Calculated properties

HSE06 with spin-orbit coupling where it matters, averaged at 300 K, over all directions predicts that tetragonal titanium tin oxide TiSn₂O₄ (P4₂/mbc, No. 135) has an avg. mh* at the HSE06 level of 1.34 m₀.

HSE06 with spin-orbit coupling where it matters, averaged at 300 K, over all directions predicts that ZnAl2Se4 (I-4) has an avg. mh* at the HSE06 level of 1.11 m₀.

HSE06 with spin-orbit coupling where it matters, averaged at 300 K, over all directions gives Ca3N2 (P-3m1) an avg. mh* at the HSE06 level of 2.70 m₀.

HSE06 with spin-orbit coupling where it matters, averaged at 300 K, over all directions predicts that monoclinic beryllium phosphide BeP₂ (C2/c, No. 15) has an avg. mh* at the HSE06 level of 0.43 m₀.

When SnZnAs2 (I-42d) is measured, the hole mass is 0.5 m_e (effective mass from transport measurements). HSE06 with spin-orbit coupling where it matters, averaged at 300 K, over all directions predicts that chalcopyrite SnZnAs₂ has an avg. mh* at the HSE06 level of 0.37 m₀.

HSE06 with spin-orbit coupling where it matters, averaged at 300 K, over all directions gives rhombohedral AgAsO₃ (R3̄, No. 148) an avg. mh* at the HSE06 level of 1.68 m₀.

HSE06 with spin-orbit coupling where it matters, averaged at 300 K, over all directions predicts that orthorhombic AlAgSeS (I2₁2₁2₁, No. 24) has an avg. mh* at the HSE06 level of 1.40 m₀.

HSE06 with spin-orbit coupling where it matters, averaged at 300 K, over all directions predicts that rhombohedral InCdAsS (R3m, No. 160) has an avg. mh* at the HSE06 level of 0.26 m₀.

HSE06 with spin-orbit coupling where it matters, averaged at 300 K predicts that trigonal CdGe₂I₆ (P3̄1m, No. 162) has an avg. mh* at the HSE06 level of 0.82 m₀.

HSE06 with spin-orbit coupling where it matters, averaged at 300 K, over all directions gives CuAu-ordered AlGaAs₂ an avg. mh* at the HSE06 level of 0.47 m₀.

HSE06 with spin-orbit coupling where it matters, averaged at 300 K, over all directions predicts that InGeS (R-3m) has an avg. mh* at the HSE06 level of 0.32 m₀.

HSE06 with spin-orbit coupling where it matters, averaged at 300 K, over all directions predicts that rhombohedral silver rhodium sulfide AgRhS₂ (R3̄m, No. 166) has an avg. mh* at the HSE06 level of 1.84 m₀.

HSE06 with spin-orbit coupling where it matters, averaged at 300 K, over all directions gives orthorhombic potassium copper vanadium sulfide K₂CuVS₄ (Fddd, No. 70) an avg. mh* at the HSE06 level of 1.77 m₀.

HSE06 with spin-orbit coupling where it matters, averaged at 300 K, over all directions predicts that rhombohedral GaSiTe (R3̄m, No. 166) has an avg. mh* at the HSE06 level of 0.27 m₀.

HSE06 with spin-orbit coupling where it matters, averaged at 300 K, over all directions predicts that chalcopyrite AlAgTe₂ has an avg. mh* at the HSE06 level of 0.53 m₀.

HSE06 with spin-orbit coupling where it matters, averaged at 300 K, over all directions gives Zn2OSe (I-42d) an avg. mh* at the HSE06 level of 2.15 m₀.

HSE06 with spin-orbit coupling where it matters, averaged at 300 K, over all directions gives CuInSeS (I212121) an avg. mh* at the HSE06 level of 0.89 m₀.

HSE06 with spin-orbit coupling where it matters, averaged at 300 K, over all directions gives trigonal magnesium beryllium phosphide MgBe₂P₂ (P3̄m1, No. 164) an avg. mh* at the HSE06 level of 0.67 m₀.

HSE06 with spin-orbit coupling where it matters, averaged at 300 K, over all directions predicts that trigonal TaGa₃Ca₃Si₂O₁₄ (P321, No. 150) (carriers: holes) has an avg. mh* at the HSE06 level of 7.83 m₀.

HSE06 with spin-orbit coupling where it matters, averaged at 300 K, over all directions gives tetragonal YOF (P4/nmm) an avg. mh* at the HSE06 level of 1.73 m₀.

HSE06 with spin-orbit coupling where it matters, averaged at 300 K, over all directions predicts that orthorhombic barium zinc antimonide Ba₂ZnSb₂ (Ibam, No. 72) has an avg. mh* at the HSE06 level of 0.47 m₀.

HSE06 with spin-orbit coupling where it matters, averaged at 300 K, over all directions gives HgGa2Se2 (R-3m) an avg. mh* at the HSE06 level of 0.38 m₀.

HSE06 with spin-orbit coupling where it matters, averaged at 300 K predicts that Ba2PrAlSe5 (Cmc21) (carriers: both) (remark: without spin-orbit coupling) has an avg. mh* at the HSE06 level of 0.73 m₀.

HSE06 with spin-orbit coupling where it matters, averaged at 300 K, over all directions predicts that monoclinic magnesium cadmium selenide Mg₂CdSe₃ (Cc, No. 9) (carriers: holes) has an avg. mh* at the HSE06 level of 1.14 m₀.